First-principles data

Task: estimate the r²SCAN+rVV10 result for Fm-3m Pt(110) on P-3m1 Ni2In3(01-11), fit 3.
Answer: ideal work of separation 3.92 J/m2, shortest interfacial contact distance 2.42 Å and contact potential difference 1.17 eV

Task: estimate the r2SCAN result for B19 WIr (partner: MgO(001), face: (0 1 1)).
Answer: adhesion energy per unit area on MgO(001) from r2SCAN DFT 1.05 J/m2

Q: What does r²SCAN+rVV10 give for Fd-3m Lu2Sn2O7(110) on R3m GeTe(11-20)?
A: The ideal work of separation is 0.917 J/m2, the shortest interfacial contact distance is 1.87 Å and the interface dipole Δ is -1.56 eV.

Task: estimate the r²SCAN+rVV10 result for a film of monoclinic HfO2(11-1) on CdTe(100).
Answer: ideal work of separation 0.472 J/m2, shortest interfacial contact distance 2.36 Å and interface dipole Δ -0.499 eV

Task: estimate the r²SCAN+rVV10 with HSE06 band edges result for the 2D heterostructure MoTe2/MgAl2S4.
Answer: conduction-band offset (MoTe2 minus MgAl2S4) -0.733 eV

Q: What does r²SCAN+rVV10 give for the Ir(111)/SrO(001) (rock salt structure) interface?
A: The interfacial separation is 2.47 Å.

Task: estimate the r²SCAN+rVV10 with HSE06 band edges result for the Co(0001)/La2SiO5(100) (X1 oxyorthosilicate structure) interface.
Answer: φBn 2.57 eV

Task: estimate the r²SCAN+rVV10 result for Cmcm TiSi2(010) on R-3m Bi2Se3(0001).
Answer: shortest interfacial contact distance 2.55 Å and interface dipole Δ -0.858 eV

Task: estimate the r²SCAN+rVV10 with HSE06 band edges result for CoAl(110) deposited on KSmS2(10-14) (remark: this method failed a lab check: a barrier's change between two metals on one substrate; 4f levels left out).
Answer: φBn 0.378 eV and φBp 2.71 eV

Q: What does r2SCAN give for Sn on Si(001)?
A: The interfacial energy γ is 0.654 J/m2.

Task: estimate the r²SCAN+rVV10 result for the In(101)/NaCl(001) (rock salt structure) interface.
Answer: interfacial separation 3.61 Å

Task: estimate the r²SCAN+rVV10 result for the 2D heterostructure GaGeTe/In2Se3-oct (remark: unreliable, as it has next to no gap).
Answer: interlayer binding energy 13.5 meV/Å^2, interlayer spacing 3.64 Å and interface dipole Δ -0.624 eV

Task: estimate the r²SCAN+rVV10 result for a film of AgAuF4(100) on SnO(001).
Answer: ideal work of separation 1.74 J/m2, shortest interfacial contact distance 2.00 Å and interface dipole Δ 2.51 eV

Q: What does r2SCAN give for the In2AsP(110)/Ta interface?
A: The interfacial energy γ is -0.147 J/m2.

Task: estimate the r²SCAN+rVV10 result for a film of TbTe(100) on Ti2GaN(10-10).
Answer: ideal work of separation 1.01 J/m2, shortest interfacial contact distance 2.65 Å and contact potential difference -0.902 eV

Task: estimate the r²SCAN+rVV10 with HSE06 band edges result for trigonal SiO2(10-10) covered by Gd3GaO6(110) (remark: 4f levels left out).
Answer: valence-band offset (Gd3GaO6 minus SiO2) 1.68 eV and conduction-band offset (Gd3GaO6 minus SiO2) -0.859 eV

Q: What does r2SCAN give for orthorhombic La3AlO6 (Cmc21)?
A: The calculated E_gap is 4.7 eV.

Task: estimate the r²SCAN+rVV10 result for a film of TaS2(0001) on SmSF(001) (remark: this method failed a lab check: work of separation).
Answer: ideal work of separation 0.308 J/m2

Task: estimate the r²SCAN+rVV10 with HSE06 band edges result for LiBr(110) covered by AlGaN2(100) [wurtzite (11-20)].
Answer: valence-band offset (AlGaN2 minus LiBr) 1.06 eV and conduction-band offset (AlGaN2 minus LiBr) -0.688 eV

Q: What does r²SCAN+rVV10 give for Pm-3m CsPbBr3(110) on P63/mmc Al5C3N(0001)?
A: The ideal work of separation is 0.274 J/m2, the shortest interfacial contact distance is 2.65 Å and the interface dipole Δ is 0.0989 eV.

Q: What does r²SCAN+rVV10 give for I4/m Zr5Te4(110) on I41md TaP(101)?
A: The ideal work of separation is 1.55 J/m2, the shortest interfacial contact distance is 2.62 Å and the contact potential difference is -1.12 eV.

Q: What does r²SCAN+rVV10 with HSE06 band edges give for ZnTe(110) covered by AlGaAs2(001) [zincblende (100)]?
A: The valence-band offset (AlGaAs2 minus ZnTe) is 0.225 eV and the conduction-band offset (AlGaAs2 minus ZnTe) is -0.0593 eV.

Task: estimate the r²SCAN+rVV10 result for a film of CdAs2(100) on PtS2(0001).
Answer: ideal work of separation 0.408 J/m2, shortest interfacial contact distance 2.75 Å and interface dipole Δ -0.679 eV

Task: estimate the HSE06 + spin-orbit coupling result for the In0.1875Al0.75Ga0.0625As0.625P0.375–AlGaAs (18.75% Al) heterointerface, strained to GaAs (001).
Answer: conduction-band offset (Al0.1875Ga0.8125As minus In0.1875Al0.75Ga0.0625As0.625P0.375) 0.0220 eV, valence-band offset (In0.1875Al0.75Ga0.0625As0.625P0.375 minus Al0.1875Ga0.8125As) -0.444 eV, calculated energy gap of In0.1875Al0.75Ga0.0625As0.625P0.375 1.96 eV and calculated energy gap of Al0.1875Ga0.8125As 1.53 eV